- •Si≡O_3 centre near the Si(001)/SiO$_2$ interface (model 4), at a depth of 3.3 Å in amorphous SiO$_2$ from interface 1: TASK (remark: one site in one model; its depth differs with its charge; the same calculation in HSE06 missed its lab check) transition level above valence band of Si (+1/0) 0.48 eV
- amorphous SiO2 with 4.1 OH per nm², reaction O-H* + HfCp2Cl2 → O-Hf(C5H5)2Cl* + HCl (HfCp2Cl2 = dichlorobis(cyclopentadienyl)hafnium), 1.45 nm² cell, gas at 10 Pa: transition-state theory on r2SCAN+rVV10 (remark: this method missed its lab check on sticking probabilities; a lower path may exist; one patch of a glass that a learned potential made; the slab has a lower form) log10 of the reverse rate constant in s⁻¹ (250 °C) 10.5, log10 of the reaction probability per collision (250 °C) -3.0
- C6* chain scission to CCCC* and C2* on Rh(111), chain-C6: a chain of bare carbon atoms: rev-vdW-DF2 (remark: this method missed its lab check) activation barrier from the adsorbed reactant 1.64 eV
- monoclinic HfO2 (space group P21/c), C on O's site next to a vacancy of O, charge +1, spin 1/2, on the O site with 4 Hf at a mean 2.20 Å and the O site with 3 Hf at a mean 2.08 Å, about C1 symmetry, nucleus: O with 3 Hf at 2.05 to 2.12 Å, 4.4 Å from the atom with the most spin: DD-PBE0 on HSE06 geometries (remark: this charge is never the stable one) isotropic ¹⁷O hyperfine coupling a -10.4 MHz, axial ¹⁷O hyperfine coupling b (A∥ = a + 2b) -2.82 MHz, quadrupole coupling eQVzz/h of ¹⁷O -1.04 MHz, net spin on the atom (in its Voronoi cell) 0.016 electrons
- the second intermediate in the aqueous cleavage of the Si-N bond of Si(NH2)2-NH in the ring Si(NH2)2NH(SiH2NH)2 (a cluster model of silicon nitride) by H3PO4, 3 further explicit waters, etchant at 1 mol/L, associative path; at this point: adduct: ωB97M-V/SMD//B3LYP-D4 Si-N Wiberg bond order (bond to the leaving group) 0.44, intrinsic atomic orbital charge on the central Si 1.73 e, intrinsic atomic orbital charge on the leaving N -0.94 e, Si-O Wiberg bond order (new bond) 0.64
- CH$_3$CH* → CH$_2$CH* + H* on Co/Si-terminated CoSi$_2$(110): harmonic transition-state theory on r2SCAN+rVV10//rev-vdW-DF2 (remark: the same calculation in rev-vdW-DF2 missed its lab check on barriers) log10 of the forward rate constant in s⁻¹ (200 °C) 9.0, log10 of the forward rate constant in s⁻¹ (300 °C) 9.6, log10 of the forward rate constant in s⁻¹ (400 °C) 10.0, log10 of the backward rate constant in s⁻¹ (300 °C, per site at unit coverages) 10.4
- (010)-oriented β-Ga$_2$O$_3$ with a hydroxylated surface (terminal OH: 5.8 × 10¹⁴ cm⁻², bridging OH: 5.8 × 10¹⁴ cm⁻²), Ga atom (in GaHO; bonded to O, and to 4 O of the surface) of the adsorbed product of the step (O)2GaEt* + H2O → (O)2Ga(OH)* + C2H6 (earlier: GaEt3 binds at O-H and loses Et as C2H6, then the grafted group loses Et as C2H6 to another O-H), surface concentration Γ = 0.73 nm⁻²: r2SCAN+rVV10 (remark: the product may have lower forms) bond length Ga-O 1.80 Å, shortest bond length Ga-O (to the surface) 1.94 Å, longest bond length Ga-O (to the surface) 1.97 Å, height above the adsorbate-free surface's top heavy atom -0.4 Å
- gas-phase reaction La(NEt2)3 → La(NEt2)2 + NEt2: CCSD(T)//PBE0-D3(BJ) (remark: not checked against measurements) bond dissociation enthalpy at 298 K 339.4 kJ/mol
- low-density amorphous InGaZnO$_4$ (5.24 g/cm³), Zn atom (bonded to 4 O at 1.93 to 2.07 Å), quenched sample no. 3, free of defects: LAK on r2SCAN geometries (remark: such values missed their lab check; a learned potential made the glass) quadrupole coupling C_Q of ⁶⁷Zn 19.9 MHz
- Cr_Mo–V_S complex in free-standing monolayer 2H-MoS$_2$: HSE06 (remark: such sites, shapes and spins missed their lab check) net spin moment (charge -2) 2 μB, distance from the Cr atom to its nearest neighbour, S (charge -2) 2.30 Å, Bader charge of the Cr atom (charge -2) 1.19 e
- Ni(C$_2$H$_5$)Cl* fragmentation step giving NiCl* + C$_2$H$_5$* on a NiAl(110) slab with an Al/Ni mixed termination: optB88-vdW//rev-vdW-DF2 (remark: this method puts whole depositions too far uphill) reaction energy (each species adsorbed separately) 0.41 eV
- oxygen vacancy near the a-SiO$_2$/a-InGaZnO$_4$ interface, 1.2 Å into the amorphous InGaZnO4 from interface 2, total charge +2, reaction: H in the O vacancy + H on a nearby anion → the vacancy + H2: HSE06 (remark: one path at one site in one model; the bonds that change differ from those named; an end point may not be fully relaxed; may include a change elsewhere in the stack; more than one step, with one saddle converged; the reactants have a lower arrangement; not checked against measurements) forward barrier 0.88 eV
- zinc-blende SiGe, $\mathrm{V_{Si}}$–$\mathrm{C_{Si}}$ center, an ordered alloy, charge +1, spin 1/2, about Cs symmetry, nucleus: Si with 4 Ge at 2.40 to 2.41 Å, 6.12 Å from the atom with the most spin, mean of 2 alike: HSE06 (remark: sensitive to the k-mesh) net spin on the atom (in its Voronoi cell) 0.013 electrons, net s spin on the atom (in its PAW sphere) 0.001 electrons, net p spin on the atom (in its PAW sphere) 0.005 electrons
- Al_i in amorphous SiO$_2$, total charge 0, sample mean over the set of cells: r2SCAN (remark: a learned potential made the glass) Bader charge of Al (at the start of migration) 2.48 e, net spin moment (at the start of migration) 1 μB, distance from Al to its nearest atom (at the start of migration) 1.71 Å, strain energy of the glass (at the start of migration) 10.36 eV
- amorphous indium gallium zinc oxide with an atomic ratio of In:Ga:Zn = 1:1:2, O atom (bonded to 1 In and 3 Zn at 1.92 to 2.34 Å), quenched sample no. 5, free of defects: r2SCAN with semicore states (remark: such values missed their lab check; a learned potential made the glass) quadrupole coupling C_Q of ¹⁷O 3.38 MHz
- HF adsorbed on fluorinated bixbyite Y2O3(111), with 3.1 bridging F per nm², coverage 0.52 per nm², intact: RPA@PBEsol//r2SCAN+rVV10 (remark: not checked against measurements; at best metastable, as a reacted form is lower in r2SCAN+rVV10) adsorption energy (negative if bound) -0.96 eV
- gas-phase silyl group transfer between BCl$_3$ and SiH$_4$ producing BCl$_2$SiH$_3$ and HCl: PW6B95-D3(BJ)//ωB97X-D3(BJ) (remark: not checked against measurements) reaction enthalpy at 298 K 92.4 kJ/mol
- wz-AlN:Mg,Ta with 25% Mg and 12.5% Ta as percentages of all cation sites, (0001) layer biaxially strained by -1%, one Al$_{30}$Mg$_{12}$Ta$_6$N$_{48}$ quasirandom cell, no configurational averaging: r2SCAN (remark: the same calculation in r2SCAN+rVV10 missed its lab check) optical permittivity perpendicular to c 4.72, optical permittivity along c 5.06
- the gas-phase oxidative addition Rh(C2H4)Cp + HI → RhH(C2H4)CpI: ωB97X-D3(BJ) Hirshfeld charge on the Rh in the product 0.33 e
- 5-atom Cu cluster on β-Si$_3$N$_4$(10-10) with 4.5 NH$_2$ and 4.5 NH per nm², lowest-energy structure lying parallel to the surface: r2SCAN+rVV10 shortest Cu-Cu distance within the cluster 2.31 Å, shortest distance to a surface N atom 1.97 Å, net Bader charge on the cluster -0.12 e, net Hirshfeld spin moment on the cluster 0.8 μB, adhesion energy against the free cluster frozen in this shape (positive if bound) 3.44 eV
- AlN(10-10) passivated with NH$_2$ on Al and H on N, one on each top-layer atom, reaction N-H* + HfCl4 → N-HfCl3* + HCl (first ligand exchange), surface cell area 0.93 nm²: rev-vdW-DF2//r2SCAN+rVV10 (remark: not checked against measurements; other bonds change too) reaction energy (from the separated reactants to the separated products) -0.29 eV, reaction energy (from the separated reactants to the adsorbed products, before desorption) -1.43 eV, desorption energy of the gaseous product 1.14 eV
- surface obtained from the bare (111) face of bixbyite-structured In$_2$O$_3$ by exchanging 1.7 O per nm² for 2 Br apiece, surface unit cell of 1.78 nm²: r2SCAN+rVV10 shift of the vacuum level from the unmodified surface (against the potential deep in the slab) 0.50 eV
- Si$_2$H$_6$ adsorbed on the Si-terminated C54 TiSi$_2$(111) surface: optB88-vdW//rev-vdW-DF2 (remark: the same calculation in rev-vdW-DF2 missed its lab check on binding energies; some starts fell apart, so it may be short-lived) harmonic free energy of adsorption at 10 Pa (200 °C) 0.63 eV, harmonic free energy of adsorption at 10 Pa (300 °C) 0.87 eV, harmonic free energy of adsorption at 10 Pa (400 °C) 1.10 eV
- GaF3(01-12) with one added GaF3 unit, reaction Ga* + 3 F* + 2 HCl(g) → GaFCl2(g) + 2 HF(g) at the added Ga atom (originally bonded to 6 F), 2.01 nm² cell: HSE06-D3(BJ)//r2SCAN+rVV10 (remark: r2SCAN+rVV10 missed its lab check on which materials etch) overall reaction energy per atom removed 1.57 eV